When interstitial H in amorphous InGaZnO4 of low density (5.24 g/cm³) (168-atom sample no. 2) is calculated with r²SCAN + transition-state theory (remark: a learned potential made the glass; the activation energy is too high, to judge by measurements), the log D (base 10, D in cm²/s) at 100 °C with E<sub>F</sub> pinned at the CBM and trapping in the -1 charge state is -14.2, the log D (base 10, D in cm²/s) at 200 °C with E<sub>F</sub> pinned at the CBM and trapping in the -1 charge state is -11.8, the log D (base 10, D in cm²/s) at 300 °C with E<sub>F</sub> pinned at the CBM and trapping in the -1 charge state is -10.3 and the log D (base 10, D in cm²/s) at 400 °C with E<sub>F</sub> pinned at the CBM and trapping in the -1 charge state is -9.2. When H interstitial in amorphous In-Hf-Zn-O (In:Hf:Zn = 3:1:2) (model 6 (145 atoms/cell)) is calculated with r²SCAN + transition-state theory (remark: a learned potential made the glass; the activation energy is too high, to judge by measurements on In-Ga-Zn oxides; corrected for the glass's own relaxation), the log10 diffusion coefficient (cm²/s) of the defect with charge +1 at T = 100 °C is -23.2, the log10 diffusion coefficient (cm²/s) of the defect with charge +1 at T = 200 °C is -18.4, the log10 diffusion coefficient (cm²/s) of the defect with charge +1 at T = 300 °C is -15.4 and the log10 diffusion coefficient (cm²/s) of the defect with charge +1 at T = 400 °C is -13.2. When interstitial H in amorphous In-Si oxide (In:Si = 5:1) (155-atom sample no. 5) is calculated with HISS + transition-state theory with r²SCAN prefactors (remark: a learned potential made the glass; the activation energy is too high, to judge by measurements on In-Ga-Zn oxides), the log10 diffusion coefficient (cm²/s) of the defect with charge +1 at T = 100 °C is -17.8, the log10 diffusion coefficient (cm²/s) of the defect with charge +1 at T = 200 °C is -14.3, the log10 diffusion coefficient (cm²/s) of the defect with charge +1 at T = 300 °C is -12.0 and the log10 diffusion coefficient (cm²/s) of the defect with charge +1 at T = 400 °C is -10.4. We ran DD-PBE0 + transition-state theory with r²SCAN prefactors on interstitial H in amorphous In2O3 (in cells of 150 atoms) (150-atom sample no. 2) (remark: a learned potential made the glass; the activation energy is too high, to judge by measurements on In-Ga-Zn oxides) and found that its log10 diffusion coefficient (cm²/s) of the defect with charge +1 at T = 100 °C is -20.6, its log10 diffusion coefficient (cm²/s) of the defect with charge +1 at T = 200 °C is -16.6, its log10 diffusion coefficient (cm²/s) of the defect with charge +1 at T = 300 °C is -13.9 and its log10 diffusion coefficient (cm²/s) of the defect with charge +1 at T = 400 °C is -12.1. When H interstitial in amorphous In-Ga-Zn-O (In:Ga:Zn = 1:4:1) (sample average) is calculated with HSE06 + transition-state theory with r²SCAN prefactors (remark: a learned potential made the glass; the activation energy is too high, to judge by measurements), the log10 diffusion coefficient (cm²/s) of the defect with charge +1 at T = 100 °C is -19.7. We ran HISS + transition-state theory with r²SCAN prefactors on oxygen vacancy in amorphous In–Ga–Zn–O (In:Ga:Zn = 1:1:4) (model 4 (156 atoms/cell)) (remark: a learned potential made the glass; not checked against measurements; corrected for the glass's own relaxation) and found that its log10 diffusion coefficient (cm²/s) of the defect with charge +2 at T = 100 °C is -21.7, its log10 diffusion coefficient (cm²/s) of the defect with charge +2 at T = 200 °C is -17.4, its log10 diffusion coefficient (cm²/s) of the defect with charge +2 at T = 300 °C is -14.6 and its log10 diffusion coefficient (cm²/s) of the defect with charge +2 at T = 400 °C is -12.6. When V_O in a-Ga<sub>2</sub>O<sub>3</sub> (model 5 (180 atoms/cell)) is calculated with r²SCAN + transition-state theory (remark: a learned potential made the glass; not checked against measurements), the log D (base 10, D in cm²/s) at 100 °C with E<sub>F</sub> pinned at the CBM and trapping in the 0 charge state is -26.1, the log D (base 10, D in cm²/s) at 200 °C with E<sub>F</sub> pinned at the CBM and trapping in the 0 charge state is -20.5, the log D (base 10, D in cm²/s) at 300 °C with E<sub>F</sub> pinned at the CBM and trapping in the 0 charge state is -16.9 and the log D (base 10, D in cm²/s) at 400 °C with E<sub>F</sub> pinned at the CBM and trapping in the 0 charge state is -14.4. We ran r²SCAN + transition-state theory on H interstitial in amorphous In-Sn-Zn-O (In:Sn:Zn = 3:1:2) (model 3 (145 atoms/cell)) (remark: a learned potential made the glass; the activation energy is too high, to judge by measurements on In-Ga-Zn oxides) and found that its log10 diffusion coefficient (cm²/s) of the defect with charge +1 at T = 100 °C is -16.3, its log10 diffusion coefficient (cm²/s) of the defect with charge +1 at T = 200 °C is -13.2, its log10 diffusion coefficient (cm²/s) of the defect with charge +1 at T = 300 °C is -11.1 and its log10 diffusion coefficient (cm²/s) of the defect with charge +1 at T = 400 °C is -9.7. When amorphous indium tungsten oxide (In:W = 5:1 in atomic ratio) with interstitial hydrogen (model 4 (165 atoms/cell)) is calculated with HSE06 + transition-state theory with r²SCAN prefactors (remark: a learned potential made the glass; the activation energy is too high, to judge by measurements on In-Ga-Zn oxides), the log10 diffusion coefficient (cm²/s) of the defect with charge +1 at T = 100 °C is -19.1, the log10 diffusion coefficient (cm²/s) of the defect with charge +1 at T = 200 °C is -15.4, the log10 diffusion coefficient (cm²/s) of the defect with charge +1 at T = 300 °C is -13.0 and the log10 diffusion coefficient (cm²/s) of the defect with charge +1 at T = 400 °C is -11.3. We ran r²SCAN + transition-state theory on H interstitial in amorphous In-Ga-Zn-O (In:Ga:Zn = 5:1:3) (model 5 (168 atoms/cell)) (remark: a learned potential made the glass; the activation energy is too high, to judge by measurements) and found that its log10 diffusion coefficient (cm²/s) of the defect with charge +1 at T = 100 °C is -21.7, its log10 diffusion coefficient (cm²/s) of the defect with charge +1 at T = 200 °C is -17.1 and its log10 diffusion coefficient (cm²/s) of the defect with charge +1 at T = 300 °C is -14.1. When interstitial H in amorphous In-Ga oxide (In:Ga = 1:2) (180-atom sample no. 1) is calculated with HISS + transition-state theory with r²SCAN prefactors (remark: a learned potential made the glass; the activation energy is too high, to judge by measurements), the log D (base 10, D in cm²/s) at 100 °C with E<sub>F</sub> pinned at the CBM and trapping in the -1 charge state is -21.0, the log D (base 10, D in cm²/s) at 200 °C with E<sub>F</sub> pinned at the CBM and trapping in the -1 charge state is -16.9, the log D (base 10, D in cm²/s) at 300 °C with E<sub>F</sub> pinned at the CBM and trapping in the -1 charge state is -14.2 and the log D (base 10, D in cm²/s) at 400 °C with E<sub>F</sub> pinned at the CBM and trapping in the -1 charge state is -12.4. We ran HISS + transition-state theory with r²SCAN prefactors on an O vacancy in amorphous In-Ga oxide (In:Ga = 1:1) (180-atom sample no. 1) (remark: a learned potential made the glass; not checked against measurements) and found that its log D (base 10, D in cm²/s) at 100 °C with E<sub>F</sub> pinned at the CBM and trapping in the 0 charge state is -24.7 and its log D (base 10, D in cm²/s) at 200 °C with E<sub>F</sub> pinned at the CBM and trapping in the 0 charge state is -20.1. When amorphous indium titanium oxide (In:Ti = 5:1 in atomic ratio) with interstitial hydrogen (model 2 (155 atoms/cell)) is calculated with HSE06 (relaxed in HSE06) + transition-state theory with r²SCAN prefactors (remark: a learned potential made the glass; the activation energy is too high, to judge by measurements on In-Ga-Zn oxides), the log10 diffusion coefficient (cm²/s) of the defect with charge +1 at T = 100 °C is -21.1, the log10 diffusion coefficient (cm²/s) of the defect with charge +1 at T = 200 °C is -16.7, the log10 diffusion coefficient (cm²/s) of the defect with charge +1 at T = 300 °C is -13.9 and the log10 diffusion coefficient (cm²/s) of the defect with charge +1 at T = 400 °C is -11.8. When amorphous indium gallium oxide (In:Ga = 1:5 in atomic ratio) with interstitial hydrogen (model 4 (180 atoms/cell)) is calculated with HSE06 + transition-state theory with r²SCAN prefactors (remark: a learned potential made the glass; the activation energy is too high, to judge by measurements), the log10 diffusion coefficient (cm²/s) of the defect with charge +1 at T = 100 °C is -18.7, the log10 diffusion coefficient (cm²/s) of the defect with charge +1 at T = 200 °C is -15.0 and the log10 diffusion coefficient (cm²/s) of the defect with charge +1 at T = 300 °C is -12.6. When interstitial H in amorphous In-Si-Zn oxide (In:Si:Zn = 3:1:2) (145-atom sample no. 3) is calculated with DD-PBE0 + transition-state theory with r²SCAN prefactors (remark: a learned potential made the glass; the activation energy is too high, to judge by measurements on In-Ga-Zn oxides), the log10 diffusion coefficient (cm²/s) of the defect with charge +1 at T = 100 °C is -17.0, the log10 diffusion coefficient (cm²/s) of the defect with charge +1 at T = 200 °C is -13.9, the log10 diffusion coefficient (cm²/s) of the defect with charge +1 at T = 300 °C is -11.8 and the log10 diffusion coefficient (cm²/s) of the defect with charge +1 at T = 400 °C is -10.3. We ran HSE06 + transition-state theory with r²SCAN prefactors on H interstitial in amorphous In-Sn-Zn-O (In:Sn:Zn = 1:1:1) (model 3 (150 atoms/cell)) (remark: a learned potential made the glass; the activation energy is too high, to judge by measurements on In-Ga-Zn oxides) and found that its log D (base 10, D in cm²/s) at 300 °C with E<sub>F</sub> pinned at the CBM and trapping in the -1 charge state is -11.9. We ran HSE06 + transition-state theory with r²SCAN prefactors on interstitial H in amorphous In-Ga-Zn oxide (In:Ga:Zn = 1:1:2) (162-atom sample no. 3) (remark: a learned potential made the glass; the activation energy is too high, to judge by measurements) and found that its log10 diffusion coefficient (cm²/s) of the defect with charge +1 at T = 100 °C is -14.1, its log10 diffusion coefficient (cm²/s) of the defect with charge +1 at T = 200 °C is -11.5, its log10 diffusion coefficient (cm²/s) of the defect with charge +1 at T = 300 °C is -9.8 and its log10 diffusion coefficient (cm²/s) of the defect with charge +1 at T = 400 °C is -8.6. When amorphous indium zinc oxide (In:Zn = 5:1 in atomic ratio) with interstitial hydrogen (model 7 (174 atoms/cell)) is calculated with DD-PBE0 + transition-state theory with r²SCAN prefactors (remark: a learned potential made the glass; the activation energy is too high, to judge by measurements), the log10 diffusion coefficient (cm²/s) of the defect with charge +1 at T = 300 °C is -11.5 and the log10 diffusion coefficient (cm²/s) of the defect with charge +1 at T = 400 °C is -10.1. We ran DD-PBE0 + transition-state theory with r²SCAN prefactors on amorphous indium gallium oxide (In:Ga = 2:1 in atomic ratio) with interstitial hydrogen (model 4 (180 atoms/cell)) (remark: a learned potential made the glass; the activation energy is too high, to judge by measurements) and found that its log10 diffusion coefficient (cm²/s) of the defect with charge +1 at T = 100 °C is -17.3, its log10 diffusion coefficient (cm²/s) of the defect with charge +1 at T = 200 °C is -14.2 and its log10 diffusion coefficient (cm²/s) of the defect with charge +1 at T = 300 °C is -12.1.